Calculated properties

Task: estimate the r2SCAN result for a threefold-coordinated N with a dangling bond (bonded to three Ga) near Si₃N₄/GaN interfaces on polar GaN faces (1.0 Å inside GaN from interface 2, Si₃N₄/GaN on the (0001̄) N face) (remark: one site in one model; the same calculation in HSE06 failed its lab check on Si and SiC).
Answer: 0/-1 CTL relative to the GaN VBM 0.84 eV

Task: estimate the r2SCAN+rVV10//rev-vdW-DF2 result for *RuO₄ → *RuO₃ + *O on CO*-precovered Ru(0001), 5.9 CO* nm⁻² (surface cell area 1.02 nm²) (remark: the same calculation in rev-vdW-DF2 missed its lab check on clean surfaces' barriers).
Answer: apparent activation barrier, referenced to the gas-phase reactant -4.75 eV

Q: What does rev-vdW-DF2 give for titanium(II) bromide in P3̄m1 (remark: has imaginary modes; open d shells are described poorly without a U)?
A: The minimum Br-Ti distance is 2.622 Å.

Q: What does PBEsol ΔSCF on r2SCAN+rVV10 geometries give for a Si atom (in Cl3Si; bonded to 3 Cl, and to Ni of the surface) of reacted SiCl4 (split into Cl3Si (on Al and Ni) and Cl (on Al and Ni)) on pristine NiAl (110) facet (at a coverage of 1.08/nm²) (remark: its lab check passed, but had no case like this; other products may be lower)?
A: The Si 2p3/2 core-level binding energy (CLBE, Fermi-level reference, aligned to one measured peak) is 101.57 eV.

Task: estimate the PBEsol result for Hf_Al-V_Al pair in Al₃Hf in I4/mmm (D0_22 structure) (remark: the same calculation in r2SCAN missed its lab check on diffusion in compounds; its lowest form is Hf vacancy plus 2 × Hf on Al's site).
Answer: effective energy of formation of the defect at 300 °C, stoichiometric crystal 2.63 eV

Task: estimate the harmonic transition-state theory on optB88-vdW//rev-vdW-DF2 result for HCOOH(ads) → CHOH(ads) + O(ads) on Mo(110) at a F precoverage of 7.1 nm⁻² (surface cell area 1.12 nm²) (remark: the same calculation in rev-vdW-DF2 missed its lab check on clean surfaces' barriers; the barrier may be too high, as the path starts above the reactants' lowest state; the layer rearranges into a higher form than its reference, and a lower one may exist; any barrier to entering the layer is left out).
Answer: base-10 logarithm of the reaction probability per incident gas molecule at 300 °C, if not blocked by the layer 0.0

Task: estimate the r2SCAN + Kubo-Greenwood on PBEsol geometries result for randomly distributed substitutional Al on Mo sites in Mo₃Al in Pm3̄n (Mo-site fraction 16%, overall site fraction 12.0/100, no phonons, direction-averaged) (remark: not checked against measurements).
Answer: ρ_res 150 uOhm cm and residual resistivity per unit defect concentration 13 μΩ cm per % of sites

Task: estimate the HSE06 on r2SCAN+rVV10 geometries result for polar orthorhombic (Pca21) HfO2 with uncompensated vacancies on 3.12% of the O sites ((001) film at 0% biaxial strain, Hf32O62 cell, uniform polarization reversal with the polar and spacer layers swapping roles) (remark: not checked against measurements).
Answer: activation barrier for ferroelectric switching 77.5 meV per formula unit

Q: What does rev-vdW-DF2 give for the surface reaction IrF₆* → IrF₅* + F* on the Si-terminated IrSi(011) surface (axes b < a < c) (remark: it probably has a faster way to split; the saddle is mainly another motion than the bond's breaking)?
A: The length of the breaking Ir-F bond in the transition state is 2.05 Å, the TS imaginary mode frequency with a frozen slab (absolute value) is 53 cm⁻¹, the net Bader charge of the adsorbate at the transition state is -2.05 e and the zero-point energy correction to the forward activation energy is -0.01 eV.

Task: estimate the RPBE//rev-vdW-DF2 result for the splitting of surface-bound SiI₃ into surface-bound SiI₂ and one iodine adatom on the silicon/titanium-terminated (131) face of C54 TiSi₂ (a-axis shortest, c-axis longest) (remark: the path may rise further; the barrier may be far too high, as the path may not begin at the reactant's lowest pose; only an estimate, as no saddle converged; further bonds break past the saddle).
Answer: energy barrier for the surface reaction from the adsorbed initial state 0.31 eV

Q: What does harmonic transition-state theory on rev-vdW-DF2 give for decomposition of adsorbed Ir(CH₂CHCH₂)₂ to adsorbed Ir(CH₂CHCH₂) and adsorbed CH₂CHCH₂ on the Ir(211) surface (remark: this method missed its lab check on barriers)?
A: The 200 °C forward rate constant, log10(k/s⁻¹) is 10.3, the 300 °C forward rate constant, log10(k/s⁻¹) is 10.7, the 400 °C forward rate constant, log10(k/s⁻¹) is 11.0 and the log10 of the site-normalized backward rate constant in s⁻¹ at unit coverages, 300 °C is 4.5.

Q: What does r2SCAN+rVV10 give for a slab model of the orthorhombic Pca21 ZrO₂ (001) surface (free-standing, 2 cation layers) ([001] polar axis, fluorine replacing oxygen 2 for 1, 2 O replaced per 27 Å² on each face, face polarity from the unrelaxed cut) (remark: not checked against measurements; the film left that phase as it relaxed, and what it became depends on the search)?
A: The mean cation–F bond length for 2-coordinate F on the negatively polarized surface is 2.12 Å, the Bader charge averaged over F atoms bound to 2 cations on the face with negative polarization charge is -0.75 e, the mean cation–O bond length for 3-coordinate O on the negatively polarized surface is 2.08 Å and the Bader charge averaged over O atoms bound to 3 cations on the face with negative polarization charge is -1.29 e.

Q: What does LAK on r2SCAN geometries give for an H atom (neighbours Ga at 1.63 Å (which has 3 O), In at 2.25 Å (4 O); nearest O at 2.75 and 2.75 Å) at an O vacancy holding one H (charge 0; as H on metal; the missing O was bonded to 2 In and 1 Ga; nearest metals In at 1.7 Å, In at 2.0 Å, Ga at 2.2 Å, Zn at 3.4 Å and Zn at 3.5 Å) in amorphous mixed oxide of indium, gallium and zinc in the atomic proportions 1:3:2 (remark: not checked against measurements; a learned potential made the glass; this form is never the stable one in HSE06)?
A: The ¹H isotropic hyperfine parameter a is 143 MHz, the ¹H hyperfine coupling tensor principal component (smallest in magnitude) is 138 MHz, the ¹H hyperfine coupling tensor principal component (intermediate in magnitude) is 141 MHz and the largest-magnitude eigenvalue of the ¹H hyperfine matrix is 150 MHz.

Task: estimate the RPBE on r2SCAN geometries result for lanthanum in place of an tungsten atom in amorphous WN (sample mean, one value per site) (remark: not checked against measurements; a learned potential made the glass).
Answer: E_sub (vs. bulk La and bulk W) -0.90 eV

Task: estimate the HSE06 result for La5Cu4P4O4Cl2 in I4/mmm (r2SCAN structure).
Answer: a-axis ρ₀λ figure of merit in the constant-mean-free-path approximation 37.9 ×10⁻¹⁶ Ω m², (ρ₀λ)_c, constant mean free path 31900 ×10⁻¹⁶ Ω m² and resistivity × mean free path (constant MFP, based on direction-averaged conductivity) 56.9 ×10⁻¹⁶ Ω m²

Task: estimate the scalar-relativistic r2SCAN result for a single gas-phase pair of neutral V and Mn atoms (lab energies for V on stationary Mn, classical scattering off the repulsive wall of the lowest electronic state found) (remark: not checked against measurements).
Answer: nuclear contribution to the stopping cross section at 193 eV 264 eV Å², nuclear contribution to the stopping cross section at 578 eV 506 eV Å², nuclear contribution to the stopping cross section at 1927 eV 950 eV Å² and nuclear contribution to the stopping cross section at 5782 eV 1440 eV Å²

Q: What does r2SCAN-D4//ωB97X-D3(BJ) give for the gas-phase dissociative electron attachment e⁻ + V(OiPr)2 → V(OiPr)⁻ + OiPr (remark: not checked against measurements)?
A: The thermochemical onset at 0 K is 4.20 eV.

Q: What does HSE06 ΔSCF on r2SCAN+rVV10 geometries give for an N atom (bonded to 2 C and Hf; one of 3 alike) of intact adsorbed Hf(NEtMe)4 on amorphous SiO2 with 4.1 OH per nm² (coverage 0.69 per nm²) (remark: not checked against measurements; one small patch, and a learned potential made the glass; the surface is metastable, as it has a lower form; at best metastable, as a reacted form is lower)?
A: The change in N 1s binding energy from its value for N bonded to 2 C and one Hf in tetrakis(ethylmethylamido)hafnium(IV) vapour is 0.25 eV.

Q: What does ωB97X-D3(BJ) give for gaseous GaF3(NCMe)⁺ (doublet, cation of: (acetonitrile)trifluorogallium)?
A: The Ga partial atomic charge (Hirshfeld) is 0.83 e, the lowest F Hirshfeld atomic charge is -0.24 e, the highest net charge on an individual fluorine atom from Hirshfeld population analysis is -0.04 e, the Hirshfeld charge on the acetonitrile ligand is 0.49 e, the Hirshfeld spin density on Ga is -0.01 and the least positive Hirshfeld spin population of any fluorine atom is 0.00.

Q: What does harmonic transition-state theory on rev-vdW-DF2 give for the reaction CH3CCH2* → CH2CCH2* + H* on N-terminated ε-TaN(10-11) (remark: this method missed its lab check on barriers)?
A: The 200 °C forward rate constant, log10(k/s⁻¹) is 10.1, the 300 °C forward rate constant, log10(k/s⁻¹) is 10.7, the 400 °C forward rate constant, log10(k/s⁻¹) is 11.0 and the log10 of the site-normalized backward rate constant in s⁻¹ at unit coverages, 300 °C is 2.9.

Task: estimate the harmonic transition-state theory on rev-vdW-DF2 result for the reaction CH3CC* → CH2CC* + H* on Si-terminated TaSi2(10-12) (remark: this method missed its lab check on barriers).
Answer: 200 °C forward rate constant, log10(k/s⁻¹) 0.1, 300 °C forward rate constant, log10(k/s⁻¹) 2.3, 400 °C forward rate constant, log10(k/s⁻¹) 3.9 and log10 of the site-normalized backward rate constant in s⁻¹ at unit coverages, 300 °C 5.8

Task: estimate the r2SCAN result for an interstitial O₂ molecule in 10:1:1 amorphous In-Ga-Zn oxide (ratio In:Ga:Zn) (charge -1, as a superoxide ion, with O bonded to In at 2.39 Å, In at 2.42 Å, and O bonded to Zn at 2.13 Å, In at 2.38 Å) (remark: a learned potential made the glass).
Answer: O–O bond distance 1.328 Å, highest local vibrational mode frequency of the defect (harmonic, frozen host) 1147 cm⁻¹ and average partial charge of that oxygen from Bader analysis -0.41 e

Q: What does r2SCAN+rVV10 give for the reaction H* + H* → H2(g) (recombinative desorption) at neighbouring atoms of two dimers in one row (Si-H and Ge-H) on otherwise bare Si₀.₇₅Ge₀.₂₅(001)-2×1 surface, biaxially strained by −1.0% to match the in-plane lattice of Si (2.36 nm² surface cell) (remark: not checked against measurements; one random arrangement of the alloy)?
A: The reaction energy to the separated products is 1.31 eV, the E_rxn, adsorbed final state, no desorption is 1.25 eV and the desorption energy E_des (gaseous product) is 0.06 eV.

Task: estimate the ωB97M-V/SMD//B3LYP-D4 with no outer waters result for the ligand exchange reaction [Pt(NH₃)(H₂O)₃]²⁺ + NH₃ → [Pt(NH₃)₂(H₂O)₂]²⁺ + H₂O in water (remark: this method missed its lab check; the method's mean absolute error on like measurements is 8.1 log units).
Answer: log K for binding at 25 °C 15.3 and standard Gibbs free energy change for the reaction at 25 °C -87.6 kJ/mol

Task: estimate the HSE06 result for an interstitially incorporated O₂ molecule in amorphous gallium-zinc oxide (Ga:Zn molar ratio of 1:5) (at a site beside a void where it rests at charge 0 as a triplet O2 molecule, with O bonded to Zn at 2.29 Å, and O bonded to Zn at 2.44 Å) (remark: a learned potential made the glass; not checked against measurements, and a related check on crystals missed; one site in one model; includes a lasting rearrangement of the glass).
Answer: defect correlation energy U_eff 0.16 eV

Task: estimate the r2SCAN result for an O atom (bonded to 3 In; 3.33 Å from the defect) at interstitial H (charge +1; as a hydroxyl; nearest metals In at 2.6 Å, In at 2.7 Å, Ga at 2.9 Å, In at 3.0 Å and Ga at 3.1 Å) in amorphous mixed oxide of indium, gallium and zinc in the atomic proportions 3:1:2 (remark: not checked against measurements; a learned potential made the glass; without the cell's charged background, about 0.2 eV higher per unit of positive charge; with the core hole its sign may differ).
Answer: initial-state O 1s core-level shift (CLS) from the mean O binding energy in the defect-free film 0.30 eV and initial-state O 1s core-level binding energy shift relative to the same atom in the defect-free structure 0.06 eV

Q: What does r2SCAN+rVV10//rev-vdW-DF2 give for Rh(CH₂CHCH₂)₃* dissociation to Rh(CH₂CHCH₂)₂(CH₂CHCH)* + H* at the (211) surface of rhodium (remark: the same calculation in rev-vdW-DF2 missed its lab check; it probably has a faster way to split; the slab's lower magnetic state isn't used)?
A: The energy barrier for the surface reaction from the adsorbed initial state is 0.53 eV and the apparent activation barrier, referenced to the gas-phase reactant is -4.45 eV.

Q: What does harmonic transition-state theory on optB88-vdW//rev-vdW-DF2 give for the reaction Ru(chd)(CO)3* → Ru(chd)(CO)2* + CO* on Ru/Si-terminated CsCl-type RuSi(110) precovered with 12.9 Si per nm² (1.7 nm² cell, chd: 1,3-cyclohexadiene) (remark: the same calculation in rev-vdW-DF2 missed its lab check on clean surfaces' barriers; may be too fast, as any rise to the separated fragments isn't counted)?
A: The 200 °C forward rate constant, log10(k/s⁻¹) is 0.5, the 300 °C forward rate constant, log10(k/s⁻¹) is 2.3, the 400 °C forward rate constant, log10(k/s⁻¹) is 3.7 and the base-10 logarithm of the reactive sticking coefficient at 300 °C is -7.9.

Q: What does HSE06 on r2SCAN geometries give for 3C-SiC (space group F-43m) doped with 3.0×10²¹ cm⁻³ Al occupying 6.25% of the C sites (periodic neutral impurities, r2SCAN lattice of the undoped host, spin-orbit coupling neglected) (remark: not checked against measurements; one dopant per cell can't show mixed charge states)?
A: The number of delocalized host-band carriers per dopant atom is 0.00.

Q: What does r2SCAN on r2SCAN+rVV10 geometries give for an N atom (in C4H12NSi; bonded to 2 C and Si, and to Ti of the surface) of the adsorbed product of the step SiMe2(NMe2)2 → SiMe2(NMe2)* + NMe2* on bare TiN(100) (coverage 0.86 per nm²) (remark: the product may have lower forms; the hole is probably overscreened in this small cell)?
A: The Bader atomic charge q(N) in the core-hole final state, hole charge counted is -1.28 e and the adsorbate Bader electron gain in the core-hole state (overstates charge transfer) is 0.50.

Q: What does LDA on r2SCAN geometries give for 1/2[11̄0](111) slip in lead monoselenide in Fm3̄m (remark: not checked against measurements; the crystal is soft or unstable, so it depends on the cell's height)?
A: The γ_usf with in-plane atomic positions held fixed and relaxation along the plane normal is 657 mJ/m².

Task: estimate the DD-PBE0 result for a substitutional fluorine impurity (F_O) in an amorphous oxide of In and Zn in the atomic ratio 5:1 (mean over sites, E_F = E_CBM, vs. ½F₂ and ½O₂) (remark: a learned potential made the glass; not checked against measurements; some sites trap no further electrons; some of its traps are shallow in r2SCAN, and may ionise in a larger cell).
Answer: energy required to form the defect in charge state -1 0.45 eV